First-principles data

[r²SCAN] Fe2Cu in Fmmm: density = 8.29 g/cm³, energy above competing phases = 35 meV/atom, cohesive energy = 4.37 eV/atom, states at Fermi level = 0.60 per eV per atom